Calculated properties

Within rev-vdW-DF2, P adsorbed on Si/Ti-terminated Ti₅Si₃(0001) (P at 2.1 at./nm², strongest binding site) (remark: this method missed its lab check on pure metals) is found to have an energy change on dissociating gaseous PH₃ into one P adatom and 3/2 H₂(g) (negative if energy is released) of -2.06 eV.
Within PW6B95-D3(BJ)//ωB97X-D3(BJ), an intermediate formed when TaF₅ undergoes gas-phase ligand exchange with Ga(CH₃)₃ to yield Ta(CH₃)F₄ and Ga(CH₃)₂F (singlet state, old and new bonds both present) (remark: not checked against measurements) is found to have an enthalpy relative to the separated reactants at 298 K of -60.1 kJ mol⁻¹.
A complex of tantalum substituting for tin and zinc substituting for tin (Ta_Sn–Zn_Sn) in tetragonal rutile tin dioxide (charge +1, spin 1, about C1 symmetry, nucleus: Sn with 6 O at 2.03 to 2.07 Å, 4.7 Å from the atom with the most spin) was studied in HSE (remark: the isotropic part lacks core polarization), where its tin-119 hyperfine tensor eigenvalue with the smallest absolute value equals 11.1 MHz, its intermediate-magnitude principal value of the ¹¹⁹Sn hyperfine tensor equals 11.4 MHz and its A(¹¹⁹Sn) principal value (largest in magnitude) equals 11.8 MHz.
Within HSE06 ΔSCF, an O atom (bonded to 2 Si at 1.74 to 1.75 Å and 1 Al at 2.05 Å; 3.2 Å from the defect's centre; 0.1 Å into the amorphous Al2O3 from the interface) at an O vacancy (charge +2; 2.8 Å into the amorphous Al2O3 from the interface) in a stack of Al2O3 on Si(001) (remark: atoms' shifts narrowly missed their lab check; one small model of the interface; includes a wider rearrangement of the stack; not converged with the cell's size) is found to have an O 1s core-electron binding energy shift (ΔCEBE), zeroed at the interior average of the amorphous Al₂O₃ film without the defect of 1.23 eV.
Within r²SCAN, diffusion of the Si self-interstitial along the coincidence interface of B20 CoSi(001) with TiN(001) (4:9 surface unit cells, twist angle 0°, in-plane strain in TiN of -2.4% and -2.4%) (remark: this method missed its lab check; an idealized interface; the host has moments that may be an artifact; not relaxed in its magnetic state; the defect's lowest form includes an antisite, and might come apart; r2SCAN probably overstates its magnetism; the interface was relaxed in a higher electronic state) is found to have a ΔE_seg (reference: same defect in bulk CoSi, negative = segregation favored) of -4.59 eV.
Mn on V's site in V2N (P-31m) was studied in r²SCAN (remark: not checked against measurements), where its heat of solution of manganese (references: bulk Mn and bulk V) equals 1.22 eV.
Within DD-PBE0 on HSE06 geometries, a complex of boron substituting for silicon and magnesium substituting for silicon (B_Si–Mg_Si) in 4H-silicon carbide (4H polytype, charge -1, spin 1, on the quasi-cubic site of Si and the quasi-cubic site of Si, about C1 symmetry, nucleus: B with 4 C at 1.67 to 1.78 Å, part of the defect, 1.67 Å from the atom with the most spin) (remark: the ground state is unsure) is found to have a ¹¹B isotropic HFCC of -9.53 MHz, a ¹¹B anisotropic hyperfine constant b (A∥ = a + 2b) of 0.88 MHz and a Voronoi spin population of the atom of 0.002 electrons.
Within LAK on r2SCAN geometries, an In atom (bonded to 4 O; to 5 O without the defect; 3.33 Å from the defect) at interstitial H (charge -1; as a hydroxyl; nearest metals In at 2.6 Å, In at 3.0 Å, In at 3.0 Å, In at 3.3 Å and In at 3.3 Å) in amorphous In-Zn-O with In:Zn = 5:1 (remark: such values missed their lab check, which had only other elements; a learned potential made the glass; the structure isn't a minimum in HSE06; it may ionize in a larger cell; metals trap two of the electrons, and in HSE06 such forms are almost never as stable as charge +1; includes a lasting rearrangement of the glass) is found to have a ¹¹⁵In C_Q of -264 MHz.
A surface Ru atom (bonded to 9 Ru, and to N of the adsorbate; 1.1 Å below the adsorbate-free surface's top heavy atom) beside reacted SiH2(NHtBu)2 (split into C8H20N2Si (on O and Ru) and 2 × H (on Ru)) on Ru(0001)-(2×2) with 0.25 ML of O in hcp sites (surface coverage 0.57 nm⁻²) was studied in RPBE ΔSCF on r2SCAN+rVV10 geometries (remark: its lab check passed, but had no case like this; other products may be lower), where its Ru 3d5/2 binding energy (referenced to the Fermi level, calibrated to one measured line) equals 279.90 eV and its Ru 3d5/2 core-level shift with respect to the substrate line equals -0.09 eV.
A Nb atom (bonded to 5 Cl, and to O of the surface) of intact adsorbed NbCl5 on hydroxylated monoclinic HfO₂(1̄11) surface (2.3 terminal OH/nm², 2.3 bridging OH/nm²) (surface coverage 0.76 nm⁻²) was studied in r2SCAN ΔSCF on r2SCAN+rVV10 geometries (remark: its lab check passed, but had no case like this; its calibration, in a metal, may not carry over; a bond of the surface opens; less sure, as electrons probably drifted into a level that the hole pulls down; less sure for a transition metal in a compound), where its Nb 3d5/2 core ionization energy (relative to the vacuum level of the surface with no adsorbate, calibrated using one experimental peak) equals 212.74 eV.
Within GGA-PBEsol, wurtzite AlN with 8.33% Mg and 8.33% Zr on the cation sublattice (film orientation (0001), biaxial strain +2%, one Al₄₀Mg₄Zr₄N₄₈ SQS, switching path: uniform, via layered hexagonal) (remark: not checked against measurements) is found to have a ferroelectric switching energy barrier of 162.9 meV per formula unit, an E_reversed − E_initial (dopants fixed in place) of 0.9 meV per formula unit and a P_sp (half the switching charge along c) of 110.7 μC/cm².
A complex of carbon substituting for oxygen and lanthanum substituting for zirconium (C_O–La_Zr) in monoclinic zirconia (S = 1/2 center of charge 0 and roughly C1 symmetry, on the O site coordinated by 4 Zr at 2.21 Å on average) was studied in PBEsol on HSE06 geometries, where its total net spin on carbon atoms equals 0.53 electrons, its total net spin on lanthanum atoms equals 0.03 electrons, its total net spin on oxygen atoms equals 0.34 electrons and its total net spin on zirconium atoms equals 0.10 electrons.
A chromium interstitial (Crᵢ) in cubic hafnium carbide (Fm3̄m, cubic) was studied in RPBE on r2SCAN geometries (remark: not checked against measurements), where its dissolution energy of Cr, referenced to bulk Cr equals 6.69 eV.
An O atom (bonded to 3 Ga; 2.64 Å from the defect) at interstitial H (charge +1; as a hydroxyl; nearest metals Ga at 2.4 Å, Ga at 2.5 Å, Ga at 2.7 Å, Ga at 2.7 Å and In at 3.5 Å) in amorphous In-Ga oxide (In:Ga = 1:5) was studied in LAK on r2SCAN geometries (remark: such values missed their lab check; a learned potential made the glass; includes a lasting rearrangement of the glass), where its ¹⁷O quadrupole coupling constant (C_Q) equals 4.81 MHz.
The reaction N2H4 → NH2* + NH2* (dissociative adsorption) on uncovered Pt(111) surface (slab model with a 1.07 nm² lateral cell) was studied in transition-state theory on rev-vdW-DF2//r2SCAN+rVV10 (remark: r2SCAN+rVV10 missed its lab check on barriers; a structure isn't fully relaxed; its electronic state is in doubt), where its log10 of the surface reaction rate constant in s⁻¹, starting from the adsorbed state, at 100 °C equals 4.8, its log10 of the surface reaction rate constant in s⁻¹, starting from the adsorbed state, at 200 °C equals 6.4, its log10 of the surface reaction rate constant in s⁻¹, starting from the adsorbed state, at 300 °C equals 7.5 and its log10 of the surface reaction rate constant in s⁻¹, starting from the adsorbed state, at 400 °C equals 8.3.
Vanadium substituting for gallium in zinc-blende gallium arsenide (charge -1, spin 3/2, about C3v symmetry, nucleus: Ga with 4 As at 2.42 to 2.46 Å, 3.93 Å from the atom with the most spin, mean of 3 alike) was studied in r2SCAN on HSE06 geometries (remark: rough, as it's sensitive to the k-mesh; the isotropic part lacks core polarization; in a test radical the isotropic part was over 25% off the all-electron value), where its isotropic hf interaction constant a of ⁶⁹Ga equals 14.6 MHz and its axial hyperfine coupling constant b of ⁶⁹Ga (with A∥ = a + 2b) equals 0.40 MHz.
the gas-phase dissociative electron attachment e⁻ + CoH(iPr-amd) → CoH⁻ + iPr-amd (iPr-amd: N,N'-diisopropylacetamidinato) was studied in B2GP-PLYP-D3(BJ)//ωB97X-D3(BJ) (remark: not checked against measurements; a ground state's spin is unsure), where its thermodynamic threshold (T = 0 K) equals 3.54 eV.
Within r2SCAN with HSE06 band edges, gold substituting for strontium (Au_Sr) in cubic perovskite strontium titanate (optimal growth conditions for doping, Au at 0 eV and Sr at -6.15 eV on a chemical-potential scale where the pure elements are 0) (remark: not checked against measurements) is found to have a defect formation energy ΔH_D,q (q = +3, E_F = E_V) of -0.04 eV, a defect formation energy ΔH_D,q (q = +2, E_F = E_V) of 0.37 eV, a defect formation energy ΔH_D,q (q = +1, E_F = E_V) of 1.15 eV, a defect formation energy ΔH_D,q (q = 0, E_F = E_V) of 2.92 eV, a defect formation energy ΔH_D,q (q = -1, E_F = E_V) of 4.32 eV and a formation energy ΔE_f with the Fermi level at the center of the bandgap of 2.66 eV.
the reaction Ni(CH2CHCH2)(Cp)* → Ni(CH2CHCH2)* + (Cp)* on Si-terminated NiSi2(111) precovered with 2.6 N(CH3)2 per nm² (slab area 1.15 × 10⁻¹⁴ cm² per cell) was studied in RPBE//rev-vdW-DF2 (remark: the reactant is unbound in this method, so this means little), where its activation barrier relative to the adsorbed reactant equals 0.51 eV.
the reaction CH3CH* → CH2CH* + H* on Al/Cu-terminated θ-CuAl2(101) was studied in rev-vdW-DF2 (remark: not checked against measurements), where its Δ_rE for separately adsorbed species equals 0.05 eV.
The reaction Si-O + HCl → Si-Cl + H-O of one molecule with one Si-O bond in a-SiOCN (11 at.% H, Si₄₀O₄₀N₁₈C₁₀H₁₄ supercell) (one site picked for a low-lying TS, d(Si–O) = 1.62 Å, ∠Si–O–Si = 111°, attacked Si bound to 3 O + 1 N, leaving O to 2 Si) was studied in PBE0-D3(BJ) on r2SCAN+rVV10 geometries (remark: barely checked against measurements; the glass is a bond-switching model; probably about 0.2 eV too low, to judge by coupled cluster on molecules; the attacked bond doesn't fully break), where its ΔE‡ (relative to the separated gas molecule and glass) equals 0.46 eV and its activation energy E_a from the lowest-energy pre-reaction state at the bond equals 0.91 eV.
Within r2SCAN ΔSCF on r2SCAN+rVV10 geometries, an O atom (in C3H9O4Si; bonded to O and Si) of the adsorbed product of the step O-SiMe2(OMe)* + O3 → O-SiMe(OMe)(OOOMe)* (earlier: SiMe2(OMe)2 binds at O-H and loses OMe as MeOH) on silanol-terminated SiO₂ (α-cristobalite, (101) face) with 4.9 single ≡Si–OH sites per nm² (surface coverage 0.61 nm⁻²) (remark: its lab check passed, but had no case like this; the product may have lower forms; less sure, as electrons probably drifted into a level that the hole pulls down) is found to have an O 1s core ionization energy (relative to the vacuum level of the surface with no adsorbate, calibrated using one experimental peak) of 538.88 eV, an O 1s core-level shift with respect to the substrate line of 0.91 eV and an O 1s final-state shift vs. the substrate line of -0.48 eV.
Within G0W0@ωB97X-D3(BJ)//ωB97X-D3(BJ), gaseous PH(CF3) (name: hydrido(trifluoromethyl)phosphorus) (remark: not checked against measurements) is found to have an E_B of occupied level 1 (numbered from the HOMO, degenerate levels grouped) of 10.5 eV, an E_B of occupied level 2 (numbered from the HOMO, degenerate levels grouped) of 11.7 eV, an E_B of occupied level 3 (numbered from the HOMO, degenerate levels grouped) of 12.1 eV, an E_B of occupied level 4 (numbered from the HOMO, degenerate levels grouped) of 13.7 eV, an E_B of occupied level 5 (numbered from the HOMO, degenerate levels grouped) of 15.4 eV and an E_B of occupied level 6 (numbered from the HOMO, degenerate levels grouped) of 16.0 eV.
Within r2SCAN+rVV10, a shorted capacitor of polar (Pca21) Hf0.5Zr0.5O2 (001) on Ti-ended TiN(111) and under Mo(110) (8 cation planes thick, ordered alloy, rock-salt TiN and bcc Mo strained to fit the film, abrupt single-domain model, polarization counted from cubic fluorite, polarized away from the top interface) (remark: the same calculation in HSE06 missed its lab check; the film became distorted at an interface) is found to have a conduction-band offset from the electrode Fermi level (P away from the interface) of 1.49 eV, an electron SBH at the interface on the head side of the polarization vector of 0.38 eV, a hole SBH at the interface on the tail side of the polarization vector of 3.08 eV and a p-type Schottky barrier with polarisation pointing towards the interface of 4.18 eV.